DFT results

Formula; Symmetry; System; Functional; Remark; Result
rhombohedral iron iridium silicide (Fe3IrSi4); R3; Ge_Si (next to 6 Fe, 1 Ir and 6 Si), 1/16 substitution; DFT (PBEsol); -; energy of substitution 0.93 eV
TeBr4; C2/c; neutral Br vacancy (2-fold site), 30-atom cell, Te-rich; r2SCAN+D3(BJ); -; formation enthalpy 0.98 eV
CdIn4Sb4S; Cm; Te substituting for Sb (site 4 of 4), 1 in 12; rev-vdW-DF2; -; computed energy of the lowest unoccupied state relative to the highest occupied state 0.000 eV
monoclinic potassium lead tin selenide (K2PbSn2Se4); C2/m; (010) surface plane, 6.2-Å-thick slab; r2SCAN+rVV10; -; ionization potential 4.57 eV
orthorhombic Pb3Se2S; Cmcm; -; SOGGA; -; "G_H 23.33 GPa; Young's modulus (Voigt–Reuss–Hill average) 61.26 GPa; maximum zone-centre phonon frequency ω_max of the modelled cell 186.5 cm-1; Poisson's ratio (Hill) 0.313; longitudinal wave speed c_L in a polycrystal 3.232 km s⁻¹; polycrystalline shear wave velocity 1.687 km s⁻¹"
Y2InGaAl4; P4/mmm; -; DFT (PBEsol); -; volume per atom 19.6 Å^3/atom
orthorhombic cesium silver fluoride (Cs3AgF4); Immm; (100) surface plane, 10.1-Å-thick slab; r2SCAN+rVV10; -; γ_surf 0.45 J/m²
Ti2IrGe2; P4/mnc; neutral Ir vacancy, 40-atom cell, from the pure elements; optB88-vdW; doubtful: it includes the strain energy of another functional's geometry; formation enthalpy 1.67 eV
monoclinic aluminum tantalum niobium oxide (Al2TaNbO8); C2; neutral Ta_Al (site 1 of 2), cell size N_atoms = 24; PBEsol+DMFT; -; "maximum PM-phase persistent d-shell moment 0.929 Bohr magnetons; maximum equal-time d-shell moment 1.531 Bohr magnetons"
CuAl2-type Fe2B; -; As_Fe, 1/16 substitution; HISS; -; "electronic density of states near the Fermi level (within about 0.4 eV) 0.217 states/eV per atom; electron spin polarization in an energy window around E_F -18.44 %; total spin moment m_s of the cell 40.62 Bohr magnetons; maximum spin magnetic moment on a single atom 3.082 Bohr magnetons"
tetragonal TiAu3Zn2 intermetallic; P4/mmm; Li_Zn, 1/8 substitution; r2SCAN+D3(BJ)-ATM; -; "electronic density of states near the Fermi level (within about 0.4 eV) 0.428 states/eV per atom; electron spin polarization in an energy window around E_F 16.05 %; total spin moment m_s of the cell 4.178 Bohr magnetons; maximum spin magnetic moment on a single atom 0.907 Bohr magnetons"
tetragonal RhCu3 intermetallic; I4/mmm; (100) surface plane, 7.3-Å-thick slab; r2SCAN meta-GGA; -; γ_surf 1.95 J/m²